Calculated properties

PET-OMat-S (machine-learned potential) gives CaZrC4 (P-1) (P-1 order with 50% unlike pairs) a V/N of 13.1 Å3/atom.
optB88-vdW predicts that TiReS2Se2 (R3m) has a V/N of 20.0 Å3/atom.
PBEsol predicts that YCd2InO5 (P63/mmc) has a V/N of 15.1 Å3/atom.
PBE predicts that Pd2CoNiGe2 (P-6m2) has a D(E) averaged from about 0.2 eV below to about 0.2 eV above EF of 0.588 states/eV per atom.